First-principles data

r2SCAN predicts that a (123)-oriented HgMoO₄ surface (space group I4₁/a) has a surface energy of 0.39 J/m². r2SCAN predicts that a (112)-oriented Pt₅InSi surface (space group P4/mmm) has a work function of 5.14 eV. diffusion Monte Carlo on cohesion (with LDA's fixed nodes, against r²SCAN+rVV10) gives SbSiSe₃ (space group R3̄) a correction by diffusion Monte Carlo to the cohesive energy of -0.22 eV per atom. r2SCAN predicts that a (012)-oriented Ti₃Ru surface (space group Immm) has a surface energy of 2.34 J/m². r²SCAN+rVV10 predicts that Mg2ZnO3 (space group Imm2) has a net moment of 0.00 μB per atom. PBEsol+DMFT at 600 K with a fixed double counting, paramagnetic predicts that Nb4FeP (space group I422) (double counting: fixed, bands: pbesol, kelvin: 600) has a paramagnet's gap by DMFT of 0.0 eV, a mass enhancement by DMFT of 1.18, an electronic heat capacity coefficient γ by DMFT, per formula unit of 18.5 mJ/(mol K²), a paramagnet's largest lasting local moment along one axis by DMFT of 0.35 μB and a largest instantaneous local moment along one axis by DMFT of 1.82 μB. r²SCAN+rVV10 predicts that MgAl2Se4 (space group I-4) has an energy of formation of -1.15 eV per atom. r²SCAN linear response, Monte Carlo predicts that Fe₄Pt (space group I4/m) (transition: Curie) has a Curie temperature by linear response of 1787 K. r2SCAN gives a (331)-oriented Heusler alloy Ru₂TiGe surface a surface energy of 2.74 J/m². When Se (P3121) is measured, the bulk modulus is 8.3 GPa (298 K). r²SCAN+rVV10 gives t-Se a bulk modulus of 21 GPa. r²SCAN+U predicts that BaNd2NiO5 (space group Immm) has a bulk modulus of 132 GPa. r2SCAN gives NaH (space group Fm-3m) an energy to give off H2 of 1.15 eV per molecule and a mass that the first step gives off as H2 of 4.20 %.